Computed values

DD-RSH-CAM run on La2W2O9 (space group P-1), V on W's site, site 2i at 0.34 0.35 0.8 finished: transition level ε(−1/−2) measured down from the CBM = 2.14 eV
r2SCAN+rVV10 run on triclinic SnSO4 (space group P-1) finished: one-dimensional r.m.s. amplitude of vibration of tin atoms at 298 K = 0.122 Å, one-dimensional r.m.s. amplitude of vibration of sulfur atoms at 298 K = 0.104 Å, one-dimensional r.m.s. amplitude of vibration of oxygen atoms at 298 K = 0.141 Å
r2SCAN+rVV10 run on triclinic TaSe4Cl6 (space group P-1) finished: nearest-neighbour bond length d(Ta–Cl) = 2.33 Å, dNN(Se–Se) = 2.34 Å
r2SCAN with HSE06 band edges run on monoclinic Ti3PbO7 (space group P2_1/m), Ti antisite on the Pb site, in the growth that favours it most (remark: further charges may be stable) finished: ΔHf (EF = E_VBM + Eg/2) = 0.08 eV
r2SCAN+rVV10 with HSE06 band edges run on KBiS2 (space group R-3m), Bi vacancy (remark: further charges may be stable) finished: transition level ε(+3/+1) measured from the VBM = 0.63 eV, transition level ε(+3/+1) measured down from the CBM = 1.50 eV
r²SCAN run on Na2Au2SeS (space group Amm2) finished: electric field gradient (EFG) Vzz at gold nuclei = -53.1 ×10²¹ V/m², gold electric field gradient (EFG) asymmetry parameter = 0.23, abs(CQ) for Au = 702 MHz, highest NQR transition frequency for Au = 354 MHz
r2SCAN+U run on monoclinic BaMn2O9P2 (space group C2) finished: rms displacement of P along the a axis at 298 K = 0.073 Å, P rms displacement from equilibrium along b, ⟨u_b²⟩^(1/2), at 298 K = 0.078 Å, root-mean-square displacement of phosphorus along the c axis at 298 K = 0.083 Å, rms displacement of O along the a axis at 298 K = 0.099 Å, O rms displacement from equilibrium along b, ⟨u_b²⟩^(1/2), at 298 K = 0.104 Å, root-mean-square displacement of oxygen along the c axis at 298 K = 0.102 Å
r²SCAN run on LaYPtAu (space group Amm2) finished: lanthanum electric field gradient (EFG) asymmetry parameter = 0.65
r²SCAN run on CaB2O4 (space group Pbcn), at 300 K finished: median heat-carrier lifetime in the most thermally conductive direction = 1.1 ps
r2SCAN + spin-orbit coupling run on Co2NiInC (space group P4/mmm) finished: magnetocrystalline anisotropy energy per unit volume = -0.78 MJ/m³, anisotropy energy E_ani = -0.14 meV per magnetic atom
r2SCAN with HSE06 band edges run on Ba2Hf3O8 (space group C2/m), Hf on Ba's site, in the growth that favours it most finished: ΔHf (EF = E_VBM + Eg/2) = -0.88 eV
r2SCAN+rVV10 run on YAlO3(010) (orthorhombic perovskite structure) with an Al3Sc(111) overlayer (remark: this method failed a lab check: a work of adhesion's change between two substrates) finished: reversible work per unit area to separate the interface into two free surfaces = 0.89 J/m2, metal–substrate work of adhesion Wa (not exceeding 2σ_metal) = 0.89 J/m2, Young contact angle θY = 114 deg
r²SCAN run on orthorhombic InCo2Hf2 (space group Immm) finished: Curie temperature = 142 K, spin-wave stiffness constant D = 453 meV Å², exchange stiffness coefficient = 3.3 pJ/m
HSE06 run on monoclinic Pu2PaCa3N6 (space group C2/m) finished: calculated E_gap = 0.77 eV
r²SCAN run on Pd5PtAg4 (space group P4/mmm) finished: electric field gradient (EFG) Vzz at platinum nuclei = 0.49 ×10²¹ V/m², platinum electric field gradient (EFG) asymmetry parameter = 0.00
r²SCAN run on ε-Cu3Sb, neutral Sb vacancy, Sb-rich finished: formation enthalpy = -0.39 eV
r2SCAN with hybrid band edges run on amorphous TiO2/monolayer WS2 (remark: a learned potential made the glass; this method failed its lab check) finished: electron tunneling barrier = 0.059 eV
r2SCAN+U run on triclinic V4NaO10 (space group P-1) finished: net magnetization = 0.07 μ_B/atom
r2SCAN with HSE06 band edges run on Ag2PO3F (space group C2/c), Cl on O's site, site 8f at 0.15 0.15 0.11, in the growth that favours it most finished: defect formation energy at the valence band maximum (q = +1) = 0.68 eV
HSE06 run on amorphous Al2O3, Bi on Al's site, mean over sites (remark: this method missed its lab check; a learned potential made the glass; often inside a band) finished: vertical trap level above the valence band edge for q = +1 → +2 = -0.20 eV
HSE06 run on triclinic Mo2RuSe4 (space group P-1), H interstitial finished: transition level ε(+1/0) measured from the VBM = 0.73 eV, transition level ε(+1/0) measured down from the CBM = 0.19 eV
r2SCAN with HSE06 band edges run on rhombohedral Sr7HfB6O18 (space group R-3), Al-for-Hf substitution, in the growth that favours it most (remark: further charges may be stable) finished: ΔHf (EF = E_VBM + Eg/2) = -0.62 eV
r²SCAN run on BiTa7O19 (space group P-6c2), at 300 K finished: lattice thermal conductivity κl in the c direction = 2.7 W/(m·K)
r2SCAN + spin-orbit coupling run on trigonal Mo2WSe2S4 (space group P3m1) (remark: The undoped crystal's own electrons and holes change the coefficient by 10 μV/K or more up to 10¹⁹ per cm³ at 900 K, and the second set's often at heavier doping and lower temperature too. Those values hang on the gap, and on giving electrons and holes the same relaxation time. r2SCAN usually makes a gap too narrow. HSE06 gives these bands a gap of 1.08 eV) finished: c-axis Seebeck coefficient αc (undoped, T = 600 K) = 787 μV/K, c-axis Seebeck coefficient αc (undoped, T = 900 K) = 472 μV/K